First-principles data

F on O's site in amorphous In-Ga oxide (In:Ga = 2:1), at an O site originally bonded to Ga at 1.92 Å, Ga at 1.94 Å, In at 2.06 Å, Fermi level at the conduction band minimum, against ½F2 and ½O2 / HSE06 (remark: a learned potential made the glass; not checked against measurements; one site in one model) / E_form, charge state -1: 0.75 eV
gas-phase reaction HfCp2(NMe2)2 → HfCp2H(NMe2) + MeN=CH2 / transition-state theory on r2SCAN-D4//PBE0-D3(BJ) (remark: not checked against measurements) / common logarithm of the unimolecular rate coefficient in the high-pressure limit (s⁻¹), 200 °C: -10.7 / common logarithm of the unimolecular rate coefficient in the high-pressure limit (s⁻¹), 300 °C: -6.6 / common logarithm of the unimolecular rate coefficient in the high-pressure limit (s⁻¹), 400 °C: -3.7
cleavage of hydrogen from surface-bound CH3CHCH2, with CH3CHCH and H both staying adsorbed, on CoSi2(111) terminated by silicon / RPBE//rev-vdW-DF2 (remark: the saddle has no imaginary mode on a rigid slab; the reactant is unbound in this method, so this means little) / forward activation barrier from the adsorbed reactant: 0.71 eV
AlH(CH3)F adsorbed on the Al/Ir termination of IrAl(110) / optB88-vdW//rev-vdW-DF2 (remark: the same calculation in rev-vdW-DF2 missed its lab check; a bond is so stretched that an adsorbate may be little more than its pieces) / E_ads (negative if bound): -3.09 eV / ΔE_form (ref. Al(s), CH4(g), HF(g), H2(g)): -3.61 eV
low-density non-crystalline InGaZnO4 (mass density 5.24 g/cm³), O atom (bonded to 1 In, 1 Ga and 1 Zn at 1.85 to 2.08 Å), quenched structure 6, no defects / HSE06 on r2SCAN geometries (remark: such values missed their lab check; a learned potential made the glass) / C_Q(¹⁷O): 5.26 MHz
O incorporated interstitially at a (111) twin boundary (TB) in MnP-type NiSi, with 0.88 solute atoms per square nanometre / LAK + Landauer transport (remark: the same calculation in r2SCAN missed its lab check on pure metals' clean boundaries; may not be converged) / segregation-induced change in GB specific resistance: 0.020 fΩ m² / area-normalized resistance: 1.65 fΩ m² / average probability of electron reflection: 50.0 % / Landauer G/A: 0.3035 ×10¹⁵ S/m²
gaseous CF3CF=CHF, name: (Z)-1,2,3,3,3-pentafluoropropene / ωB97M-V//ωB97X-D3(BJ) / first vertical ionization energy: 10.95 eV / IE_ad: 10.42 eV
NH2 adsorbed on Ru(10-11), cell cross-section 0.93 nm^2 / RPBE//rev-vdW-DF2 / ΔE_f per adsorbate at 1.1 nm^-2 vs. NH3(g) and H2(g), mean: -0.47 eV / ΔE_f per adsorbate at 4.3 nm^-2 vs. NH3(g) and H2(g), mean: -0.42 eV / ΔE_f per adsorbate at 7.6 nm^-2 vs. NH3(g) and H2(g), mean: -0.24 eV / ΔE_f per adsorbate at 9.7 nm^-2 vs. NH3(g) and H2(g), mean: -0.14 eV / ΔE_f per adsorbate at 10.8 nm^-2 vs. NH3(g) and H2(g), mean: 0.02 eV / ΔE_f per adsorbate at 11.9 nm^-2 vs. NH3(g) and H2(g), mean: 0.20 eV
gas-phase dissociation BMe(NMe2)2 → BMe(NMe2) + NMe2 / ωB97M-V//ωB97X-D3(BJ) (remark: not checked against measurements) / bond dissociation energy D_0: 4.71 eV
fragmentation of the vapor-phase tetrahydrofuran adduct GeF4·THF on electron capture into a neutral fluorine atom and [GeF3·THF]⁻ (a cluster of weakly bound fragments), thf: tetrahydrofuran / B2GP-PLYP-D3(BJ)//ωB97X-D3(BJ) (remark: not checked against measurements) / E_th (thermochemical, 0 K): 1.76 eV
gas-phase Bi-atom loss from the Bi(SH)⁺ cation to form SH⁺ / ωB97M-V//ωB97X-D3(BJ) (remark: not checked against measurements) / ΔE_diss(0 K): 4.92 eV
titanium carbide [Fm-3m, no. 225], Cu-for-Ti substitution (Cu_Ti) / RPBE on r2SCAN geometries (remark: not checked against measurements) / Cu impurity formation energy, referenced to bulk Cu and bulk Ti: 6.19 eV
gas-phase ion-pair formation e⁻ + NEt3 → CH3CH2N(CH2CH2)CH2CH3⁺ (rearranged) + H⁻ + e⁻, parent molecule: triethylamine / PBE0-D3(BJ)//ωB97X-D3(BJ) (remark: not checked against measurements) / E_th (thermochemical, 0 K): 7.99 eV
titanium nitride [Fm-3m, no. 225], uniaxial tension along [100] superimposed on a constant hydrostatic tensile stress of 2 GPa, other stress components relaxed, stress and strain relative to the hydrostatic state / r²SCAN (remark: not checked against measurements; in r2SCAN an instability sets in before the peak) / ideal strength in tension (first peak of the true stress vs. strain curve): 32.5 GPa / critical engineering strain ε_c at peak tensile stress: 15 %
gaseous TaCl3Br, name: bromotrichlorotantalum / CCSD(T)//ωB97X-D3(BJ) (remark: not checked against measurements) / first vertical ionization energy: 7.41 eV / IE_ad: 7.06 eV / vertical electron affinity (VEA): 1.58 eV
one Li atom on free-standing monolayer 1H-MoS2 with one Mo vacancy / r2SCAN+rVV10 (remark: not checked against measurements; a trap on the path costs more to leave; leaving the opening costs more) / penetration barrier through the sheet from the landing site: 0.01 eV